First-principles data

gas-phase ion-pair formation e⁻ + HfCl4(NMe3) → HfCl4⁻ + NMe3⁺ + e⁻ / r²SCAN-D4//ωB97X-D3(BJ) (remark: not checked against measurements) / thermodynamic threshold (T = 0 K) 7.33 eV
gas-phase dissociative ionization e⁻ + Sb(iPr)Cl2 → Sb(iPr)Cl + Cl⁺ + 2 e⁻ / CCSD(T)//ωB97X-D3(BJ) (remark: not checked against measurements) / thermodynamic threshold (T = 0 K) 16.36 eV
H⁻ formation from gaseous SbH2Cl by electron-induced ion-pair dissociation, leaving SbHCl⁺ / r²SCAN-D4//ωB97X-D3(BJ) (remark: not checked against measurements) / thermodynamic threshold (T = 0 K) 10.51 eV
gas-phase ion-pair formation e⁻ + Hf(OEt)4 → Hf(OEt)3⁺ + OEt⁻ + e⁻ / PBE0-D3(BJ)//ωB97X-D3(BJ) (remark: not checked against measurements) / thermodynamic threshold (T = 0 K) 9.20 eV
gas-phase dissociative ionization e⁻ + Co(allyl)(CO)3 → Co(allyl)(CO)2 + CO⁺ + 2 e⁻ / ωB97M-V//ωB97X-D3(BJ) (remark: not checked against measurements) / thermodynamic threshold (T = 0 K) 15.08 eV
gas-phase dissociative electron attachment e⁻ + GaMeCl2 → GaMeCl + Cl⁻ / B2GP-PLYP-D3(BJ)//ωB97X-D3(BJ) (remark: not checked against measurements) / thermodynamic threshold (T = 0 K) 0.85 eV
gas-phase dissociative ionization e⁻ + AlMe2(NEtMe) → AlMe(NEtMe)⁺ + CH3 + 2 e⁻ / B2GP-PLYP-D3(BJ)//ωB97X-D3(BJ) (remark: not checked against measurements) / thermodynamic threshold (T = 0 K) 9.38 eV
dissociative ionization of gaseous CH3CHF2 by electron impact to give rearranged CHF2CH2⁺, neutral H and 2 outgoing electrons, parent molecule: 1,1-difluoroethane / ωB97M-V//ωB97X-D3(BJ) / thermodynamic threshold (T = 0 K) 11.89 eV
the gas-phase dissociative electron attachment e⁻ + ZnF2 → ZnF + F⁻ / CCSD(T)//ωB97X-D3(BJ) (remark: not checked against measurements) / thermodynamic threshold (T = 0 K) 1.91 eV
gas-phase dissociative electron attachment e⁻ + SiEt3 → SiEt2 + C2H5⁻ / B2GP-PLYP-D3(BJ)//ωB97X-D3(BJ) (remark: not checked against measurements) / thermodynamic threshold (T = 0 K) 2.86 eV
gas-phase ion-pair formation e⁻ + CuCp(NCMe) → CuCp⁻ + MeCN⁺ + e⁻, NCMe: acetonitrile / ωB97M-V//ωB97X-D3(BJ) (remark: not checked against measurements; a structure keeps a stray imaginary mode) / thermodynamic threshold (T = 0 K) 12.54 eV
gas-phase dissociative electron attachment e⁻ + SnMe3(SMe) → SnMe3 + SMe⁻ / r²SCAN-D4//ωB97X-D3(BJ) (remark: not checked against measurements) / thermodynamic threshold (T = 0 K) 1.23 eV
formation of the NH3⁺/InH⁻ ion pair in electron collisions with free InH(NH3) molecules / B2GP-PLYP-D3(BJ)//ωB97X-D3(BJ) (remark: not checked against measurements) / thermodynamic threshold (T = 0 K) 10.18 eV
formation of the CO⁺/Mn(CO)⁻ ion pair in electron collisions with free Mn(CO)2 molecules / PBE0-D3(BJ)//ωB97X-D3(BJ) (remark: not checked against measurements) / thermodynamic threshold (T = 0 K) 14.50 eV
gas-phase ion-pair formation e⁻ + RhMe(CO)4 → Rh(CO)4⁺ + CH3⁻ + e⁻ / ωB97M-V//ωB97X-D3(BJ) (remark: not checked against measurements) / thermodynamic threshold (T = 0 K) 8.40 eV
gas-phase dissociative ionization e⁻ + 2-C4F6 → CF3CCCF2 + F⁺ + 2 e⁻, parent molecule: hexafluoro-2-butyne / CCSD(T)//ωB97X-D3(BJ) / thermodynamic threshold (T = 0 K) 22.33 eV
Y(NH2)2⁻ formation through loss of neutral NH2 in DEA to gaseous Y(NH2)3 / PBE0-D3(BJ)//ωB97X-D3(BJ) (remark: not checked against measurements) / thermodynamic threshold (T = 0 K) 3.35 eV
electron-attachment-induced fragmentation of vapor-phase GeHFCl2 into GeHCl2⁻ and neutral F / r²SCAN-D4//ωB97X-D3(BJ) (remark: not checked against measurements) / thermodynamic threshold (T = 0 K) 2.28 eV
gas-phase dissociative ionization e⁻ + BMe2(NH3) → BMe(NH3) + CH3⁺ + 2 e⁻ / r²SCAN-D4//ωB97X-D3(BJ) (remark: not checked against measurements) / thermodynamic threshold (T = 0 K) 13.94 eV
Fe(PF3)⁻ formation through loss of neutral PF3 in DEA to gaseous Fe(PF3)2 / B2GP-PLYP-D3(BJ)//ωB97X-D3(BJ) (remark: not checked against measurements; spin-contaminated) / thermodynamic threshold (T = 0 K) 0.14 eV
the gas-phase ion-pair formation e⁻ + Ga(EtCp) → Ga⁺ + EtCp⁻ + e⁻ / B2GP-PLYP-D3(BJ)//ωB97X-D3(BJ) (remark: not checked against measurements) / thermodynamic threshold (T = 0 K) 7.88 eV
the gas-phase ion-pair formation e⁻ + AlMe2(OAc) → AlMe2⁺ + OAc⁻ + e⁻ / CCSD(T)//ωB97X-D3(BJ) (remark: not checked against measurements) / thermodynamic threshold (T = 0 K) 9.03 eV
gas-phase dissociative ionization e⁻ + GeH2MeCl → GeH2Cl + CH3⁺ + 2 e⁻ / B2GP-PLYP-D3(BJ)//ωB97X-D3(BJ) (remark: not checked against measurements) / thermodynamic threshold (T = 0 K) 13.13 eV
e + MoO2Cl2(OH2) → H2O + MoO2Cl2+ + 2e (dissociative ionization, gas phase) / ωB97M-V//ωB97X-D3(BJ) (remark: not checked against measurements) / thermodynamic threshold (T = 0 K) 12.02 eV